crystal	case	theory	remark	result
Ruddlesden-Popper Sr5Ti4O13	(001) film at 0% biaxial strain, space group Ccce, the ideal Ruddlesden-Popper cell's axes a ≤ b	LDA	the same calculation in PBEsol on the r2SCAN+rVV10 structure missed its lab check	clamped-ion permittivity ε$_{∞}$,a 5.88; high-frequency dielectric constant along b 5.88; cc component of the high-frequency dielectric tensor ε$_{∞}$ 5.69
TiN(001)/amorphous Al$_{2}$O$_{3}$/TiN(001) with an excess of 5.2 O atoms nm⁻²	added Y atom (bonded to 7 O at 2.20 to 2.71 Å; 3.6 Å into the amorphous Al2O3 from the electrode's outer plane) at Y on Al's site (3.6 Å into the amorphous Al2O3 from the electrode's outer plane) in a stack	PBEsol ΔSCF on r²SCAN geometries	atoms' shifts narrowly missed their lab check; one small model of the interface; the stack has a lower, rebuilt form; includes a wider rearrangement of the stack; atoms move off their sites; the oxide's binding energies are probably too high	shift in Y 3d core-electron binding energy (CEBE) on going from YF$_{3}$ gas (vacuum-level zero) to the solid (Fermi-level zero) -7.83 eV